Within DFT-r2SCAN, an O atom (neighbours Zn at 1.95 Å (which has 4 O), Zn at 2.01 Å (4 O), In at 2.23 Å (4 O), In at 2.30 Å (7 O); 2.72 Å from the defect) at an O vacancy (charge +1; the missing O was bonded to 1 In and 3 Zn; nearest metals In at 1.7 Å, Zn at 2.2 Å, Zn at 2.4 Å, Zn at 2.9 Å and Zn at 3.3 Å) in non-crystalline In-Zn oxide of metal composition In:Zn = 1:1 (remark: a learned potential made the glass; it may ionize in a larger cell; this form is never the stable one in HSE06) is found to have a net s spin on the atom (in its PAW sphere) of 0.005 electrons and a net p spin on the atom (in its PAW sphere) of 0.056 electrons.
Within rev-vdW-DF2, the reaction RhO(EtCp)* → Rh(EtCp)* + O* on Rh(211) (remark: this method missed its lab check; a bond is so stretched that an adsorbate may be little more than its pieces; the barrier may be far too high, as the path may not begin at the reactant's lowest pose) is found to have an activation barrier from the adsorbed reactant of 0.56 eV.
Within HSE06 on r²SCAN+rVV10 geometries, brookite TiO2 alloyed with Si on the Ti sublattice (2 Si per 8 formula units) (one quasi-random cell, stress-free, space group Pc) (remark: not checked against measurements; the brookite cell's phonons weren't tested) is found to have a calculated band gap of 3.89 eV.
Within CCSD(T)//ωB97X-D3(BJ), the reaction SnH3Br(g) + e⁻ → SnH3⁻(g) + Br(g) (remark: not checked against measurements) is found to have a thermochemical threshold energy at 0 K of 1.49 eV.
An O atom (bonded to 2 In and 2 Zn; 3.64 Å from the defect) at interstitial H (charge +1; as a hydroxyl; nearest metals Zn at 2.4 Å, Zn at 2.5 Å, In at 2.5 Å, Zn at 2.5 Å and Ga at 2.6 Å) in a-In–Ga–Zn–O with cation ratio In:Ga:Zn = 5:1:6 was studied in LAK on r²SCAN geometries (remark: such values missed their lab check; a learned potential made the glass), where its quadrupole coupling C_Q of ¹⁷O equals 2.53 MHz.
interfacial Cl at coincident Cu(001)/TiN(001) (interfacial solute density of one atom per 0.83 nm², 13:9 surface cells in coincidence at 33.7°, TiN side strained by 1.5% and 1.5%) was studied in RPBE (remark: not checked against measurements; an idealized interface, with no sites tried inside the TiN), where its segregation energy from a substitutional site in bulk Cu (negative if bound) (most stable site) equals -1.70 eV.
gaseous WF4(OH)⁻ (triplet, anion of: tetrafluoro(hydroxo)tungsten) was studied in ωB97M-V//ωB97X-D3(BJ) (remark: the singlet is spin-contaminated, so the true gap may differ much; a ground state's spin is unsure), where its electronic energy of the singlet relative to the triplet equals 0.17 eV.
Within DFT-r2SCAN, an O atom (bonded to 3 In; 3.96 Å from the defect) at interstitial H (charge +1; as a hydroxyl; nearest metals In at 2.6 Å, In at 2.7 Å, Ga at 2.9 Å, In at 3.0 Å and Ga at 3.1 Å) in a-In–Ga–Zn–O with cation ratio In:Ga:Zn = 3:1:2 (remark: not checked against measurements; a learned potential made the glass; without the cell's charged background, about 0.2 eV higher per unit of positive charge; with the core hole its sign may differ) is found to have an initial-state O 1s binding-energy shift (relative to its element's mean in the defect-free film) of -0.26 eV and an initial-state O 1s binding-energy shift (relative to the same atom without the defect) of 0.18 eV.
Within ωB97M-V/SMD//B3LYP-D4 with no outer waters, the triply charged cation [V(NH3)(H2O)5]³⁺ in water (octahedral triplet, two unpaired electrons) is found to have a HOMO energy of -11.248 eV, a LUMO energy (may be a diffuse state) of -1.344 eV, a continuum solvation energy of -1930.6 kJ/mol and a dipole moment (about the center of mass) of 4.13 D.
AlH(CH3)F(a) → Al(CH3)F(a) + H(a) on the Al-terminated (100) face of RuAl was studied in rev-vdW-DF2, where its Al-H distance in the transition state (breaking bond) equals 3.67 Å, its magnitude of the transition state's imaginary frequency (rigid slab) equals 232 cm-1, its net Bader charge on the adsorbate in the transition state equals -0.48 e and its zero-point correction to the forward barrier equals -0.09 eV.
Within ωB97X-D3(BJ), the transition state of the gas-phase reaction HfCpCl3 + Si(OH)(OSiH3)3 → Hf(OSi(OSiH3)3)Cl3 + CpH (singlet path; second reactant: a molecular model of a lone silanol; surface modeled: silica) (remark: another of the model's groups binds in the highest saddle, which may lie too low) is found to have a H-C distance (forming bond) of 1.40 Å and a H-C Mayer bond order (forming bond) of 0.48.
Within PBEsol on r²SCAN geometries, (0001) intrinsic stacking fault of type I1 with an C interstitial in hexagonal Ru (P63/mmc, hexagonal) (remark: not checked against measurements) is found to have a segregation energy (on the lowest site in the fault, negative if bound) of -0.864 eV.
Within B2GP-PLYP-D3(BJ)//ωB97X-D3(BJ), the dissociative (e,2e) ionization of gas-phase W(CO)4(PF3) to CO⁺ and neutral W(CO)3(PF3) (remark: not checked against measurements) is found to have a thermochemical threshold energy at 0 K of 16.07 eV.
Within r²SCAN+rVV10, the polar Pca2₁ phase of Hf0.5Zr0.5O2 with 6.25 cat.% Si (epitaxial constraint: polar phase (111), biaxial strain -1%, orientation of lowest energy for this phase, 1 SQS, Hf15Zr15Si2O64) (remark: not checked against measurements) is found to have a shortest edge of the pseudocubic cell of 4.990 Å, a middle edge of the pseudocubic cell of 5.019 Å and a longest edge of the pseudocubic cell of 5.280 Å.
Within DFT-HSE06, Se at the O position in monoclinic GaInO4Zn (P2/m, monoclinic) (cations ordered, energetically most favourable configuration at each charge) (remark: not checked against measurements) is found to have a relaxation volume (charge +2, Fermi level at the valence band top) of 24.3 Å³, a relaxation volume (charge +2, Fermi level at the conduction band bottom) of 31.7 Å³, a slope of the formation energy with tensile biaxial strain in the (001) plane (charge +2, Fermi level at the valence band top) of 27 meV/% and a slope of the formation energy with tensile strain under uniaxial stress along [100] (charge +2, Fermi level at the valence band top) of -6 meV/%.
wurtzite-structure AlN with 8.33% of its cation sites occupied by Gd ((0001) film, -2% biaxial strain, one Al44Gd4N48 SQS, single-domain) was studied in DFT (LDA) (remark: not checked against measurements), where its piezoelectric constant e33 equals 1.35 C/m², its piezoelectric constant e31 equals -0.77 C/m², its piezoelectric constant e15 equals -0.55 C/m² and its piezoelectric constant e31,f of a clamped film equals -1.23 C/m².
the gas-phase reaction ZrCl3(NEt2) → ZrCl3 + NEt2 was studied in a collision-limit estimate on r²SCAN-D4//PBE0-D3(BJ) (remark: not checked against measurements), where its log10 of an upper bound on the high-pressure rate constant in s⁻¹ (200 °C) equals -20.3, its log10 of an upper bound on the high-pressure rate constant in s⁻¹ (300 °C) equals -13.4 and its log10 of an upper bound on the high-pressure rate constant in s⁻¹ (400 °C) equals -8.5.
Within PBE0-D3(BJ)//ωB97X-D3(BJ), the gas-phase dissociative ionization e⁻ + Hf(OMe)4(NCMe) → Hf(OMe)4⁺ + MeCN + 2 e⁻ (NCMe: acetonitrile) (remark: not checked against measurements) is found to have a thermochemical threshold energy at 0 K of 9.21 eV.
Bis(cyclopentadienyl)dimethylhafnium adsorbed on a full inhibitor layer of bis(dimethylamino)dimethylsilane (bound by SiMe2(NMe2)2 + H* → SiC4H12N* + C2H7N; 1.7 per nm²), less one molecule per cell, on amorphous HfO2 with 6.7 OH per 100 Å² of surface (supercell area 1.19 nm², p_gas = 10 Pa) was studied in transition-state theory on ωB97M-V//r²SCAN+rVV10 (remark: not checked against measurements; one patch of a glass that a learned potential made; with estimated vibrations), where its log10 of the equilibrium fractional coverage by the intact molecule, ignoring reactions (250 °C) equals -2.2.
the reaction Ag(OH)(g) + e⁻ → Ag⁻(g) + OH(g) was studied in CCSD(T)//ωB97X-D3(BJ) (remark: not checked against measurements), where its thermochemical threshold energy at 0 K equals 1.11 eV.
Within RPBE, Ir(111)/Ru(0001) (coherent interface, interfacial solute: Cl) (0.77 nm² of interface per solute atom, supercell with 1:1 surface cells, rotation angle 0°, in-plane strains in Ru of 0.5% and 0.5%) (remark: not checked against measurements; an idealized interface, with no sites tried inside the Ru) is found to have a segregation energy from a substitutional site in bulk Ir (negative if bound) (most stable site) of -0.64 eV.
A C atom (in C5H9N2, which has no bond to the surface; bonded to H and 2 N) of reacted 1,3-dimethylimidazol-2-ylidene (turned into C5H9N2 (with H from the slab, with no bond to the surface)) on (111) surface of TiN with a full oxygen overlayer where the next nitrogen layer would lie and hydrogen on every third oxygen atom (areal coverage of 1.08 per square nanometer) was studied in r²SCAN on r²SCAN+rVV10 geometries (remark: an idealized termination; other products may be lower), where its Bader charge of C (ground state) equals 1.09 e.
the (011) head-to-tail 90° domain wall in ferroelectric orthorhombic Hf0.5Zr0.5O2 (Pca21) (a twin that exchanges b and c, by the operation (-a,c,b), cations ordered in planes that alternate along a) was studied in DFT-r2SCAN (remark: not checked against measurements), where its wall energy equals 546.9 mJ/m², its barrier for the whole wall to move one step (with oxygen staying in its cation tetrahedron) equals 136.0 mJ/m² and its change in polarization across the wall (with oxygen staying in its cation tetrahedron) equals 73.6 μC/cm².
Within r²SCAN+rVV10, rearranged OH-terminated amorphous Al2O3 with 3.6 OH/nm² replaced by Br (1.11 nm² supercell) (remark: a rebuilt layer, which a real surface needn't reach; one patch of a glass that a learned potential made) is found to have a highest occupied level of the slab's upper half (relative to vacuum) of -7.23 eV and a lowest unoccupied level of the slab's upper half (relative to vacuum) of -3.07 eV.
Within PBEsol ΔSCF on r²SCAN+rVV10 geometries, a Si atom (bonded to H and 3 N) of intact adsorbed SiH(NMe2)3 on bare AlN(10-10) surface (areal coverage of 1.08 per square nanometer) (remark: not checked against measurements; at best metastable, as a reacted form is lower) is found to have a core-level Si 2p3/2 binding-energy shift (relative to Si bonded to H and 3 N in gaseous SiH(NMe2)3) of 1.35 eV.
the reaction CH2CCHC(CH2)O* → CH2CCHCCH2* + O* on Mo(111) was studied in RPBE//rev-vdW-DF2 (remark: not checked against measurements), where its reaction energy (each species adsorbed separately) equals -0.46 eV.
Within HSE06 on r²SCAN+rVV10 geometries, a free-standing (010) film of 2 cation layers cut from monoclinic (P21/c) Hf0.5Zr0.5O2 (Hf and Zr in alternate planes, bare) (remark: not checked against measurements; it may have no barrier to the lower form; only metastable; the k-mesh can miss a band edge) is found to have an electron affinity (from the bulk band edge, face with the higher vacuum level) of 3.10 eV and an electron affinity (from the bulk band edge, face with the lower vacuum level) of 2.87 eV.
gaseous SbH(NMe2) (name: (dimethylamido)hydridoantimony) was studied in ωB97M-V//ωB97X-D3(BJ) (remark: not checked against measurements), where its adiabatic electron affinity equals 1.15 eV.
Within DFT-PBEsol, the Co_n cluster (n = 5) adsorbed on a 1T-phase HfS2 monolayer (not reacted with the substrate) (remark: the same calculation in r2SCAN+rVV10 missed its lab check; rests on an intact structure that is metastable against reacting with the surface; the flat form isn't level) is found to have an energy of the heaped or upright form less the flat-lying form of 1.73 eV.
the reaction cyclo[C(CH2CH3)(Si)CHCHCHCH]* → (EtCp)* + Si* on Ni-terminated δ-Ni2Si(100) (axes b < a < c) was studied in optB88-vdW//rev-vdW-DF2 (remark: the same calculation in rev-vdW-DF2 missed its lab check), where its activation barrier from the adsorbed reactant equals 0.69 eV.
Within CCSD(T)//ωB97X-D3(BJ), the gas-phase ion-pair formation e⁻ + CuHF → CuF⁺ + H⁻ + e⁻ (remark: not checked against measurements) is found to have a thermochemical threshold energy at 0 K of 11.63 eV.
Within TASK on r²SCAN+rVV10 geometries, Nb-substituted 2H-MoTe2 (P63/mmc, 3.12% of Mo replaced, N_Nb = 4.1×10²⁰ cm⁻³) (ordered uncharged dopants in a bulk layered crystal, r2SCAN+rVV10-optimized lattice of the undoped material, spin-orbit effects ignored) (remark: the same calculation in HSE06 missed its lab check) is found to have a calculated change in the band gap (undoped host with as many holes in jellium) of 0.002 eV.